| formula | space group | theory | remark | formation energy [eV/atom] | measured |
|---|---|---|---|---|---|
| Ni₃Rh₅ | Cmmm, no. 65 | MACE-MPA-0 (machine-learned potential) | - | 0.05 | - |
| C₆H₆B₂F₂O₄ | P1̄, no. 2 | rVV10 | - | -0.97 | - |
| ZrCdMg2 | P4/mmm | DFT (r2SCAN) | - | -0.07 | - |
| ZnFeTi₄ | P4/mmm, no. 123 | DFT (PBEsol) | - | -0.24 | - |
| Ir₃Ta | I4/mmm, no. 139 | MACE-MPA-0 (machine-learned potential) | - | -0.61 | - |
| ScKSeTe | R3m, no. 160 | vdW-DF3-opt2 | doubtful: it includes the strain energy of another functional's geometry | -1.50 | - |
| IrRu7 | Fm-3m | revTPSS | doubtful: it includes the strain energy of another functional's geometry | 0.07 | - |
| Pd₄Zr₃Si₄ | Immm, no. 71 | r2SCAN+rVV10 | - | -0.96 | - |
| Cu₃NiHf₈ | P4/mmm, no. 123 | hybrid DFT (HSE06) | doubtful: it includes the strain energy of another functional's geometry | -0.17 | - |
| CoRu₄Zr₅ | P4/mmm, no. 123 | SevenNet-l3i5 (machine-learned potential) | - | -0.58 | - |
| Nb2WReS8 | Pmm2 | N12 | doubtful: it includes the strain energy of another functional's geometry | -0.78 | - |
| Ti2PtNiGe2 | R3m | DFT (r2SCAN) | - | -0.85 | - |
| Cu₂AuCd₃Mg₂ | C222, no. 21 | DFT (r2SCAN) | - | -0.10 | - |
| La₂Mg₂Sb₂C | I4/mmm, no. 139 | DFT (r2SCAN) | - | -0.84 | - |
| scheelite-type lead tungsten oxide | I4₁/a, no. 88 | DFT (PBEsol) | - | -1.95 | formation enthalpy = -1121 kJ/mol (298 K) |
| MoC | P63/mmc | MACE-MPA-0 (machine-learned potential) | - | 0.17 | MoC (phase not stated): formation enthalpy = -2 kcal/mol (298 K) |
| Zn₃PdBa | Pm3̄m, no. 221 | DFT (PBEsol) | - | -0.28 | - |
| AuYSrSe₃ | Cmcm, no. 63 | DFT (PBEsol) | - | -1.49 | - |
| V₂Se₃ | R3̄c, no. 167 | AM05 | doubtful: it includes the strain energy of another functional's geometry | -0.64 | - |
| Nb₆WTa₅ | Immm, no. 71 | r2SCAN+rVV10 | - | 0.00 | - |
| Hg₂Cd₃Se₂Te₃ | Cm, no. 8 | DFT (r2SCAN) | - | -0.45 | - |
| Sc₂Se₃ (scandium sesquiselenide) | R3̄, no. 148 | WC | doubtful: it includes the strain energy of another functional's geometry | -1.71 | - |
| Al₂CuPTe₂ | I4̄m2, no. 119 | DFT (LDA) | - | -0.37 | - |
| Bi₂La | Cmce, no. 64 | DFT (PBEsol) | - | -0.75 | - |